a shorted capacitor of polar (Pca21) Hf0.5Zr0.5O2 (001) between Ta-ended TaN(111) electrodes, 8 cation planes thick, ordered alloy, rock-salt TaN strained to fit the film, abrupt single-domain model, polarization counted from cubic fluorite, with 1/2 F added for each outermost cation at its top interface, polarized away from the top interface by LDA on r²SCAN+rVV10 geometries (remark: not checked against measurements; an electrode reconstructed) => out-of-plane electric field in the film (negative when opposite to the polarization) 2.3 MV/cm
slab of hexagonal wurtzite Al0.86B0.14N(0001) in contact on both sides with the N-terminated surface of short-circuited MoN(0001) electrodes, 8 cation planes thick, ordered alloy with zigzag chains of the rarer cation, NiAs-type MoN strained to fit the film, abrupt single-domain model by PBEsol on r²SCAN+rVV10 geometries (remark: not checked against measurements; the electrode is strained by up to 6.4%; an electrode reconstructed; sensitive to spin) => out-of-plane electric field in the film (negative when opposite to the polarization) -7.9 MV/cm
a shorted capacitor of polar (Pca21) HfO2 (111) between Ru(0001) electrodes, 6 cation planes thick, hcp Ru strained to fit the film, abrupt single-domain model, polarization counted from cubic fluorite, with 1/2 O added for each outermost cation at its top interface, polarized toward the top interface by LDA on r²SCAN+rVV10 geometries (remark: not checked against measurements) => out-of-plane electric field in the film (negative when opposite to the polarization) 3.4 MV/cm
zero-bias junction of FE Hf0.5Zr0.5O2(001) (Pca2_1) with N-terminated TiN(111) on both sides, 8 cation planes thick, ordered alloy, rock-salt TiN strained to fit the film, abrupt single-domain model, polarization counted from cubic fluorite, with 1 O added for each outermost cation at its top interface, polarized away from the top interface by PBEsol on r²SCAN+rVV10 geometries (remark: not checked against measurements; an electrode reconstructed; sensitive to spin) => out-of-plane electric field in the film (negative when opposite to the polarization) 3.2 MV/cm
polar Pca2_1 Hf0.5Zr0.5O2(001) slab between the (110) faces of two niobium electrodes shorted together, 8 cation planes thick, ordered alloy, bcc Nb strained to fit the film, abrupt single-domain model, polarization counted from cubic fluorite by LDA on r²SCAN+rVV10 geometries (remark: not checked against measurements) => out-of-plane electric field in the film (negative when opposite to the polarization) -0.1 MV/cm
polar Pca2_1 Hf0.5Zr0.5O2(001) slab between the (110) faces of two tungsten electrodes shorted together, 8 cation planes thick, ordered alloy, bcc W strained to fit the film, abrupt single-domain model, polarization counted from cubic fluorite, with 1/2 O removed and 1/2 F added for each outermost cation at its top interface, polarized toward the top interface by RPBE on r²SCAN+rVV10 geometries (remark: not checked against measurements) => out-of-plane electric field in the film (negative when opposite to the polarization) 1.9 MV/cm
parallel-plate capacitor of wurtzite-type AlN(0001) with both Pd(001) plates grounded, 8 cation planes thick, fcc Pd strained to fit the film, abrupt single-domain model by LDA on r²SCAN+rVV10 geometries (remark: not checked against measurements) => out-of-plane electric field in the film (negative when opposite to the polarization) -2.6 MV/cm
a shorted capacitor of wurtzite Al0.67Sc0.33N (0001) between Pt(111) electrodes, 8 cation planes thick, ordered alloy with zigzag chains of the rarer cation, fcc Pt strained to fit the film, abrupt single-domain model, with Mo in place of the metal of the electrode's first plane at its top interface, polarized toward the top interface by r²SCAN+rVV10 (remark: not checked against measurements; an electrode reconstructed) => out-of-plane electric field in the film (negative when opposite to the polarization) -1.8 MV/cm
zero-bias junction of FE Hf0.5Zr0.5O2(001) (Pca2_1) with O-terminated IrO2(100) on both sides, 8 cation planes thick, ordered alloy, rutile IrO2 strained to fit the film, abrupt single-domain model, polarization counted from cubic fluorite, with 1/2 O added and 1/2 H added for each outermost cation at its top interface, polarized toward the top interface by PBEsol on r²SCAN+rVV10 geometries (remark: not checked against measurements; sensitive to spin) => out-of-plane electric field in the film (negative when opposite to the polarization) 0.7 MV/cm
zero-bias junction of w-Al0.67Sc0.33N(0001) with Ti-terminated TiN(111) on both sides, 8 cation planes thick, ordered alloy with zigzag chains of the rarer cation, rock-salt TiN strained to fit the film, abrupt single-domain model, with W in place of the metal of the electrode's first plane at its top interface, polarized away from the top interface by r²SCAN+rVV10 (remark: not checked against measurements; the electrode is strained by up to 5.6%; an electrode reconstructed) => out-of-plane electric field in the film (negative when opposite to the polarization) 5.6 MV/cm
polar Pca2_1 ZrO2(001) slab between the (110) faces of two tungsten electrodes shorted together, 8 cation planes thick, bcc W strained to fit the film, abrupt single-domain model, polarization counted from cubic fluorite, with 1 O removed for each outermost cation at its top interface, polarized away from the top interface by r²SCAN+rVV10 (remark: not checked against measurements) => out-of-plane electric field in the film (negative when opposite to the polarization) 3.6 MV/cm
a shorted capacitor of wurtzite Al0.67Sc0.33N (0001) on Mo(110) and under Ru(0001), 8 cation planes thick, ordered alloy with zigzag chains of the rarer cation, bcc Mo and hcp Ru strained to fit the film, abrupt single-domain model, polarized toward the top interface by PBEsol on r²SCAN+rVV10 geometries (remark: not checked against measurements) => out-of-plane electric field in the film (negative when opposite to the polarization) 2.9 MV/cm
zero-bias junction of FE ZrO2(001) (Pca2_1) with Ti-terminated TiN(111) on both sides, 8 cation planes thick, rock-salt TiN strained to fit the film, abrupt single-domain model, polarization counted from cubic fluorite, with 1/2 O removed and 1/2 F added for each outermost cation at its top interface, polarized away from the top interface by r²SCAN+rVV10 (remark: not checked against measurements; a band edge is near the Fermi level in r2SCAN+rVV10, so carriers may spill into the film) => out-of-plane electric field in the film (negative when opposite to the polarization) -3.0 MV/cm
polar Pca2_1 Hf0.5Zr0.5O2(111) slab between the (0001) faces of two ruthenium electrodes shorted together, 6 cation planes thick, ordered alloy, hcp Ru strained to fit the film, abrupt single-domain model, polarization counted from cubic fluorite, with Sn in place of all the outermost cations at its top interface, polarized away from the top interface by RPBE on r²SCAN+rVV10 geometries (remark: not checked against measurements; the film became distorted at an interface) => out-of-plane electric field in the film (negative when opposite to the polarization) -2.5 MV/cm
parallel-plate capacitor of wurtzite-type AlN(0001) with both Pt(111) plates grounded, 8 cation planes thick, fcc Pt strained to fit the film, single domain, with 1/3 F added for each outermost cation at its top interface, polarized toward the top interface by LDA on r²SCAN+rVV10 geometries (remark: not checked against measurements; an electrode reconstructed) => out-of-plane electric field in the film (negative when opposite to the polarization) -3.1 MV/cm
shorted capacitor of tetragonal (P42/nmc) Hf0.5Zr0.5O2 (100) between RuAl(110) electrodes, 8 cation planes thick, ordered alloy, clamped to the polar phase's lattice, pseudocubic indices, fourfold axis in the plane along the polar phase's long axis, CsCl-type RuAl strained to fit the film, abrupt single-domain model by r²SCAN+rVV10 (remark: not checked against measurements) => out-of-plane electric field strength in the film 0.1 MV/cm